Simulation summary

r2SCAN+rVV10 run on CsKS [Pnma] finished: ΔE(VB1–VB2) = 0.00 eV
r2SCAN+U run on NH4VP2O7 [P2_1/c] finished: valence-band effective DOS at 300 K = 1.3e+21 cm⁻³, splitting between the top valence band and the next same-spin band = 0.00 eV, energy spacing ΔE between the α- and β-spin valence-band tops = 1.70 eV
r2SCAN+U+rVV10 run on Mn2F7 [C2/c] finished: mean local plus induced spin moment per Mn atom = 3.5 μ_B
r2SCAN + SOC run on Rb2NaBiCl6 [P2_1/c] finished: valence-band spin splitting = 0.00 meV, k-linear spin-splitting coefficient of the valence band = 0.00 eV Å, spin-splitting energy ΔE (CB) = 0.00 meV, conduction band spin splitting parameter αc = 0.00 eV Å
r2SCAN+rVV10 run on Tl2AsHSe4 [P1] finished: average Bader charge of Tl = 0.56 e, average Bader charge of As = 0.55 e, average Bader charge of H = -0.01 e, average Bader charge of Se = -0.41 e
r2SCAN+rVV10 run on Sr3SiAs4 [Pnma] finished: electron effective mass along b = 1.1 m₀, effective mass of electrons along the crystallographic a axis = 1.2 m₀, electron effective mass along [001] = 2.6 m₀
r2SCAN+rVV10 run on In2BiSb [P-4m2] finished: average Bader volume of In = 29.0 Å³, average Bader volume of Bi = 44.2 Å³, average Bader volume of Sb = 42.6 Å³
DFT-r2SCAN run on Ca5In4Ge [P4/mmm] finished: unscreened Drude plasma frequency ħω_p = 5.56 eV, smallest principal Drude plasma energy ħω_p = 4.97 eV, lowest plasmon energy = 11.65 eV, quasi-static Q_LSPR (−ε1/ε2) at 633 nm = 1.1, solar absorptance at zero transmittance = 31 %, luminous transmittance of a 10 nm thick film = 41 %
DFT-r2SCAN run on La5Fe3Ga2 [I2_13] finished: La 5d electron count per atom (filled states) = 2.4, barycentre of the filled part of the La 5d band referenced to the Fermi energy = -1.63 eV, La 4f electron count per atom (filled states) = 0.2, barycentre of the filled part of the La 4f band referenced to the Fermi energy = -1.11 eV, Fe 3d electron count per atom (filled states) = 6.8, barycentre of the filled part of the Fe 3d band referenced to the Fermi energy = -2.09 eV
DFT-r2SCAN run on ordered CoGa0.5Al0.5 [Fm-3m] finished: unscreened Drude plasma frequency ħω_p = 4.24 eV, lowest plasmon energy = 19.84 eV, solar absorptance at zero transmittance = 48 %, luminous transmittance of a 10 nm thick film = 28 %, average interband ε₂ between 800 and 2500 nm = 22
r2SCAN+rVV10 run on Ta3WSe8 [Cm] finished: plasma energy = 1.05 eV, root-mean-square Fermi velocity = 2.33 ×10⁵ m/s, interconnect figure of merit ρλ = 117 ×10⁻¹⁶ Ω m², lowest free-carrier plasma energy = 0.80 eV, ωp,max = 1.29 eV, resistivity × MFP along the best axis = 92.2 ×10⁻¹⁶ Ω m²
DFT-r2SCAN run on YZn11 [I4_1/amd] finished: Y 4d electron count per atom (filled states) = 3.0, barycentre of the filled part of the Y 4d band referenced to the Fermi energy = -2.41 eV, Zn 3d electron count per atom (filled states) = 10, barycentre of the filled part of the Zn 3d band referenced to the Fermi energy = -8.07 eV